β-Si3N4, Si(N)–Si(N) pair, q = +1, S = 1/2, 3-fold and 3-fold coordinated N sites with mean Si–N distances of 1.73 and 1.73 Å, approximate C3 symmetry / PBEsol on HSE06 geometries (remark: this charge is never the stable one) / total nitrogen spin population: 0.39 electrons / total silicon spin population: 0.61 electrons